Simulation summary

crystal & system & functional & remark & Bader charge of C (ground state) [e] & Bader charge of C (with the core hole, counting its charge) [e] & adsorbate's gain of Bader electrons with the core hole (which overstates the charge transfer) \\
\hline
bare RuAl(110) & C atom (in C8H12Pt; bonded to 3 H and Pt) of reacted Pt(MeCp)Me3 (split into C8H12Pt (on Al and Ru), CH3 (on Al and Ru) and H (on Ru)), coverage 1.00 per nm² & r²SCAN on r²SCAN+rVV10 geometries & other products may be lower & -0.14 & -1.07 & 0.86 \\